Simulation summary

Formula & Symmetry & System & experimental value & Functional & Remark & Result \\
\hline
C6BrCl2N3O6 & C2 & at 1.5 GPa & - & rVV10 & doubtful & hole effective mass mh* harmonically averaged over directions 2.253 m₀ \\
NaO2Br & C2/c & - & - & r²SCAN & - & hole effective mass mh* harmonically averaged over directions 3.715 m₀ \\
Cs2PbHgCl6 & Fm-3m & -3.6% uniaxial strain along [111], other dimensions held & - & MS2 & - & hole effective mass mh* harmonically averaged over directions 0.458 m₀ \\
LiBSe2 & I-42d & - & - & r²SCAN & - & hole effective mass mh* harmonically averaged over directions 0.391 m₀; median photon energy of the optical transitions 6.384 eV \\
C20H8Br2Mn2O8S2 & P-1 & - & - & r2SCAN+rVV10 & doubtful & hole effective mass mh* harmonically averaged over directions 4.376 m₀ \\
AcInOS2 & P4/nmm & - & - & r²SCAN & - & hole effective mass mh* harmonically averaged over directions 0.711 m₀ \\
Ba3Bi2 & R-3c & - & - & PBEsol & doubtful & hole effective mass mh* harmonically averaged over directions 0.892 m₀ \\
Pb5HgSe3Te3 & P3m1 & - & - & r²SCAN & - & hole effective mass mh* harmonically averaged over directions 0.636 m₀ \\
LiLuTe2 & R-3m & - & - & TASK & - & hole effective mass mh* harmonically averaged over directions 0.403 m₀ \\
anatase TiO2 & - & - & hole mass = 0.8 m_e (anatase, 298 K) & PBEsol & - & hole effective mass mh* harmonically averaged over directions 1.408 m₀ \\
Pb2CaB2Se6 & C2/m & - & - & PBEsol & - & hole effective mass mh* harmonically averaged over directions 0.703 m₀ \\
Cd4Mg3ZnS2Te6 & Cm & +1.5% shear strain between [010] and [100] & - & vdW-DF-C09 & - & hole effective mass mh* harmonically averaged over directions 0.301 m₀ \\
ZnHfO3 & R-3 & - & - & PBEsol & doubtful & hole effective mass mh* harmonically averaged over directions 1.606 m₀ \\
Al6Si5 & R-3c & in the unit cell of Al6Ge5 & - & r²SCAN & - & hole effective mass mh* harmonically averaged over directions 0.364 m₀; Voigt–Reuss–Hill shear modulus 49.62 GPa; modulus of elasticity (Hill average) 119.8 GPa; C11 133.7 GPa; C12 33.47 GPa \\
AgAlGeS4 & I-4 & - & - & LDA & - & hole effective mass mh* harmonically averaged over directions 1.242 m₀; median photon energy of the optical transitions 5.497 eV \\
Ag3NbSeTe3 & R3m & - & - & PBEsol & - & hole effective mass mh* harmonically averaged over directions 0.404 m₀; Voigt–Reuss–Hill shear modulus 12.40 GPa; modulus of elasticity (Hill average) 31.87 GPa; C11 39.25 GPa; C12 14.97 GPa \\
Ga3AlAs4 & Cm & - & - & r²SCAN & - & hole effective mass mh* harmonically averaged over directions 0.182 m₀ \\
C18H14O2Se2 & P-1 & +3% (001) biaxial strain & - & AK13 & doubtful & hole effective mass mh* harmonically averaged over directions 2.068 m₀ \\
Mg2SrUO6 & R-3 & - & - & r²SCAN & doubtful & hole effective mass mh* harmonically averaged over directions 3.003 m₀ \\
Al3In2P2Sb3 & Cm & - & - & r²SCAN & - & hole effective mass mh* harmonically averaged over directions 0.191 m₀ \\
Ba2Al2O5 & P4/mmm & at 20 GPa & - & vdW-DF2 & - & hole effective mass mh* harmonically averaged over directions 1.066 m₀ \\
CTe2 & Pbcn & +1.6% biaxial strain in the (001) plane, other dimensions held & - & LDA & doubtful & hole effective mass mh* harmonically averaged over directions 0.533 m₀ \\
CS2 & Cmce & at 2 GPa & - & rev-vdW-DF2 & doubtful & hole effective mass mh* harmonically averaged over directions 0.769 m₀ \\
AgAlPbS4 & C2 & - & - & rSCAN & - & hole effective mass mh* harmonically averaged over directions 0.674 m₀ \\
C6H4F4Br2N2 & P-1 & - & - & LDA & doubtful & hole effective mass mh* harmonically averaged over directions 1.403 m₀ \\
Hf2GeSiO8 & P-4m2 & +0.5% (001) biaxial strain & - & LDA & - & hole effective mass mh* harmonically averaged over directions 3.211 m₀ \\
LiYbSe2 & R-3m & in the unit cell of LiYbS2 & - & r²SCAN & 4f levels left out & hole effective mass mh* harmonically averaged over directions 0.501 m₀ \\
C8H6Se2 & P21/c & at 2 GPa & - & r2SCAN+D3(BJ) & - & hole effective mass mh* harmonically averaged over directions 1.713 m₀ \\
COTe & R3m & - & - & HLE17 & doubtful & hole effective mass mh* harmonically averaged over directions 2.444 m₀ \\
SeO2Cl2 & Fdd2 & at 2 GPa & - & BLYP+D3(BJ) & doubtful: it relaxed to a cell whose proportions differ from the given one's by over 8% & hole effective mass mh* harmonically averaged over directions 3.661 m₀ \\
Ca2TeF2 & P-3m1 & -0.5% (11-20) biaxial strain & - & AM05 & doubtful & hole effective mass mh* harmonically averaged over directions 0.628 m₀ \\
Xe & Im-3m & - & - & LDA & doubtful & hole effective mass mh* harmonically averaged over directions 1.048 m₀ \\